AlZn5Au4 (space group C2/m) by r²SCAN -> mean Bader basin volume (Au) 21.5 Å³, mean Bader basin volume (Zn) 12.3 Å³, mean Bader basin volume (Al) 7.6 Å³